First-principles data

| formula | symmetry | case | theory | remark | result |
|---|---|---|---|---|---|
| wurtzite GaN | P63mc | interstitial Li, charge +1 | HSE | - | Li–N distance to the 3 nearest N neighbors 1.95 Å; harmonic lithium–nitrogen stretch constant for the 3 closest nitrogen atoms 2.7 eV/Å²; Li–Ga distance to the 3 nearest Ga neighbors 2.32 Å; harmonic lithium–gallium stretch constant for the 3 closest gallium atoms 4.4 eV/Å²; Li–Ga distance (4th to 6th nearest Ga atoms) 2.39 Å; Li–Ga stretching force constant for the 4th to 6th nearest Ga atoms 3.5 eV/Å² |
| gaseous RhF2 | - | name: rhodium difluoride | ωB97X-D3(BJ) | - | harmonic wave number ν̃ of vibration 1 of 4 in order of increasing energy 143 cm^-1; harmonic wave number ν̃ of vibration 2 of 4 in order of increasing energy 143 cm^-1; harmonic wave number ν̃ of vibration 3 of 4 in order of increasing energy 616 cm^-1; harmonic wave number ν̃ of vibration 4 of 4 in order of increasing energy 690 cm^-1 |
| H interstitial in 3:2:1 (In:Ga:Zn) amorphous In-Ga-Zn oxide | - | Fermi level at the conduction band minimum, against ½H2 | DD-PBE0 | a learned potential made the glass; the activation energy is too high, to judge by measurements | sample-to-sample standard deviation of the sum of the lowest formation energy and the long-range migration barrier, charge state +1 0.10 eV |
| Cl at the coincidence interface of Ir(111) with cubic (3C) SiC(111) terminated by Si | - | most stable site, one solute atom per 0.77 nm², matched at 4:3 surface cells, rotated by 30°, SiC strained by 1.9% and 1.9% | r²SCAN | an idealized interface, with no sites tried inside the SiC | minimum Cl-Si distance from the solute 2.14 Å; minimum Cl-Ir distance from the solute 2.32 Å; minimum Cl-C distance from the solute 2.94 Å; q_Bader of the Cl solute -0.63 e; Hirshfeld magnetic moment of the Cl solute 0.00 μB; V_Vor(Cl solute) 16.2 Å3 |
| aqueous [AsO(OH)2]⁻ ion | - | trigonal pyramidal, singlet | ωB97M-V/SMD//B3LYP-D4 with no outer waters | - | intrinsic atomic orbital partial charge on arsenic 1.24 e; IAO group charge averaged over the hydroxide ligands -0.54 e; IAO charge q(O) of the oxo group -1.17 e; IAO partial charge of the most positively charged hydrogen atom 0.373 e |
| one Au atom on free-standing monolayer 1H-MoS2 with O in place of both S atoms of one column | - | - | RPBE on r2SCAN+rVV10 geometries | the same calculation in r2SCAN+rVV10 missed its lab check; a site away from the opening is lower | binding energy at the most stable site, relative to the free atom (positive = bound) 0.18 eV; relative energy of the deepest site (zero: adatom on pristine sheet) 0.15 eV |
| H_i in a stack of amorphous SiO2 between Ru(0001) electrodes at 1.1 excess O per square nanometre | - | 9.7 Å from the electrode's outer plane at interface 1, in the amorphous SiO2, 10.5×10¹³ per cm² | r²SCAN | one site in one model; a lone defect's would differ; only one void was searched; not checked against measurements | E_f at the electrode's EF (H2 molecule reference) 1.81 eV |
| cluster of 3 Au atoms on the clean Ti termination of TiN(111) | - | lowest flat-lying form | GGA-PBEsol | the slab's magnetism may be an artefact | shortest Au-Au distance in the cluster 2.97 Å; min. distance to a surface titanium atom 2.66 Å; cluster charge by Bader (QTAIM) partitioning -2.35 e; net Hirshfeld spin moment of the cluster 0.0 μB; adhesion energy of the cluster to the support, without cluster relaxation energy (positive = attractive) 10.45 eV |
| (112) slab of tetragonal MoSi2 with one H atom substituted at the Mo site 3.1 Å below its Si-terminated surface | - | H sits at the side of the vacancy, whose formation is included | BEEF-vdW on rescaled rev-vdW-DF2 geometries | the same calculation in rev-vdW-DF2 missed its lab check on pure metals | substitution energy (H taken from gaseous ½ H2, Mo returned to solid Mo) 3.67 eV; segregation energy relative to the equivalent site 5.0 Å below the surface (negative if this site is favored) -0.56 eV |
| low-density amorphous structure of InGaZnO4 at 5.24 grams per cubic centimetre | - | Zn atom (bonded to 4 O; 2.42 Å from the defect) at interstitial H (charge -1; as a hydroxyl; nearest metals Zn at 2.4 Å, Zn at 2.4 Å, Ga at 2.7 Å, In at 3.0 Å and Zn at 3.4 Å) | r²SCAN | such values missed their lab check; a learned potential made the glass; metals trap two of the electrons, and in HSE06 such forms are almost never as stable as charge +1; includes a lasting rearrangement of the glass | zinc-67 quadrupolar coupling C_Q -18.7 MHz; quadrupolar asymmetry parameter ηQ 0.83 |
| the reaction MoBr4(g) + 4/3 SiH3CH3(g) → Mo(s) + 4/3 SiBr3CH3(g) + 2 H2(g) | - | - | optB88-vdW//rev-vdW-DF2 | this method missed its lab check, putting depositions too far uphill | ΔEel for the reaction -2.25 eV; reaction free energy ΔG(T = 200 °C, pi = 1 bar for each gas) -2.58 eV; reaction free energy ΔG(T = 300 °C, pi = 1 bar for each gas) -2.63 eV; reaction free energy ΔG(T = 400 °C, pi = 1 bar for each gas) -2.69 eV |
| clean (111) surface of copper | - | band of the skeletal bend at CH bonded to two C (mixed with the skeletal bend at CH bonded to two C and Cu; skeletal bend at C bonded to two C and N; the highest in wavenumber of 5 such; one mode per cell) at the reacting site after the step aniline → NHPh* + H* (aniline dissociates at a bond to H), 0.9 nm² cell | rev-vdW-DF2 | not checked against measurements; the product may have lower forms | infrared intensity I⊥ (per cell, field perpendicular to the surface plane) 0.1 km/mol |
| bare ruthenium(0001) | - | reaction Ru(chd)(CO)3 → Ru(chd)(CO)3* (between the inhibitors; Ru(chd)(CO)3 = tricarbonyl(1,3-cyclohexadiene)ruthenium) at a full inhibitor layer of ethanol (bound by EtOH → C2H5O* + ½ H2; 5.7 per nm²), less one molecule per cell,, 1.57 nm² cell, gas at 10 Pa | transition-state theory on optB88-vdW//r2SCAN+rVV10 | not checked against measurements; from a constrained structure, not a true saddle; other bonds change too; the top may be a constrained point on the way into the layer; with estimated vibrations | log10 of the site-normalised net rate (s⁻¹) at 150 °C, parallel reactions not considered -8.2; log10 of the site-normalised net rate (s⁻¹) at 250 °C, parallel reactions not considered -7.3; log10 of the site-normalised net rate (s⁻¹) at 350 °C, parallel reactions not considered -6.7 |
| indium gallium oxide (amorphous, 3 In per 1 Ga) | - | O atom (bonded to 2 In and 1 Ga at 1.82 to 2.19 Å), defect-free, quenched sample 3 | HSE06 on r2SCAN geometries | such values missed their lab check; a learned potential made the glass | C_Q (e²qQ/h) of ¹⁷O 5.26 MHz |
| a-SiO2/a-InGaZnO4 interface with a nearby oxygen vacancy | - | 5.5 Å into the amorphous SiO2 from interface 1, total charge 0, reaction: Si-Si + H2 → Si-H + H-Si | HISS | one path at one site in one model; may include a change elsewhere in the stack; not checked against measurements | energy change from the isolated neutral site and gaseous H2 to the initial state -0.01 eV; TS energy referenced to the separated reactants, neutral site and gas-phase H2 2.42 eV; EFS relative to neutral site + H2(g) -0.51 eV |
| amorphous InGaZnO_x (In/Ga/Zn molar ratio 1/1/4) | - | O atom (bonded to 1 Ga and 3 Zn; 2.67 Å from the defect) at an O vacancy (charge +2; the missing O was bonded to 1 In and 3 Zn; nearest metals Zn at 2.4 Å, Zn at 2.4 Å, Zn at 2.4 Å, In at 2.6 Å and Zn at 3.1 Å) | HSE06 on r2SCAN geometries | such values missed their lab check; a learned potential made the glass; includes a lasting rearrangement of the glass | C_Q (e²qQ/h) of ¹⁷O 1.66 MHz |
| VSi2 | P6222, #180 | silicon vacancy | RPBE + transition-state theory with r2SCAN vibrations | the same calculation in r2SCAN missed its lab check on diffusion in compounds | log10 of the basal-plane defect diffusion coefficient in cm²/s at 300 °C -7.3 |
| slab model of the antipolar orthorhombic Pbca ZrO2 (100) surface (free-standing, 6 cation layers) | - | indexed on a 10.1 × 5.3 × 5.1 Å cell, with 2 H2O taken up on each face per 27 Å² cell | one-shot HSE06 on r2SCAN+rVV10 orbitals and geometries | not checked against measurements; sensitive to the arrangement of H; the k-mesh can miss a band edge | E_vac − E_CBM(bulk) averaged over both faces 2.50 eV |
| gas-phase electron–InFI collision process yielding the InI⁺ fragment ion, a neutral F atom and 2 free electrons | - | - | B2GP-PLYP-D3(BJ)//ωB97X-D3(BJ) | not checked against measurements | thermochemical reaction threshold ΔE(0 K) 11.53 eV |
| a free-standing (001) film of 6 cation layers cut from polar orthorhombic (Pca21) HfO2 | - | polar axis c, 1×2 cell, with 2 × (OH⁻ added on the positive face and H⁺ added on the negative face), doped with 2 Dy for Hf and 1 O vacancy per 52 Å² cell, dopants in the outermost cation layer at the polarization's negative face | r2SCAN+rVV10 | not checked against measurements | solution energy (taking up bixbyite Dy2O3 and giving off monoclinic HfO2) -0.519 eV per Dy |
| amorphous In-Zn oxide (In:Zn = 1:5) | - | O atom (bonded to 4 Zn; 3.64 Å from the defect) at interstitial H (charge -1; as H on metal; nearest metals Zn at 1.6 Å, Zn at 1.9 Å, Zn at 2.4 Å, Zn at 2.4 Å and Zn at 2.9 Å) | LAK on r2SCAN geometries | such values missed their lab check; a learned potential made the glass; usually not the lowest form at this charge | C_Q (e²qQ/h) of ¹⁷O 3.13 MHz |
| unsupported (112) nanosheet comprising 8 cationic layers of t-HfO2 (P42/nmc) | - | indexed on a 3.6 × 3.6 × 5.2 Å cell, in-plane lattice relaxed, with areas as cut, bare | r2SCAN+rVV10 | not checked against measurements; the film left that phase as it relaxed, and what it became depends on the search | lower principal in-plane strain from the bulk's lattice (positive if tensile) -7.70 %; higher principal in-plane strain from the bulk's lattice (positive if tensile) 2.61 %; energy gained by relaxing the in-plane lattice 156.0 meV per cation |
| gaseous n-C3F7OCF=CF2 | - | name: perfluoro(propyl vinyl ether) | ωB97X-D3(BJ) | - | minimum Hirshfeld atomic charge q(F) -0.07 e; highest Hirshfeld charge on any F atom -0.05 e; minimum Hirshfeld atomic charge q(C) 0.09 e; highest Hirshfeld charge on any C atom 0.22 e; O Hirshfeld charge -0.13 e |
| gas-phase dissociative electron attachment e⁻ + GeMe3(OSiH3) → GeMe3 + SiH3O⁻ | - | - | B2GP-PLYP-D3(BJ)//ωB97X-D3(BJ) | not checked against measurements | thermochemical reaction threshold ΔE(0 K) 1.71 eV |